First-principles data

According to HSE, tetragonal B₄NAs₂Sb (I4̄2m, no. 121) (0.5 GPa) has a calculated lowest direct band-gap energy E_dir of 2.217 eV.
According to PET-OMAD-S (machine-learned potential), GaB3N3As (R3m) (on the lattice of AlB3N3As) has a min. optical phonon freq. at Γ (imag. as negative) of 102.4 cm⁻¹.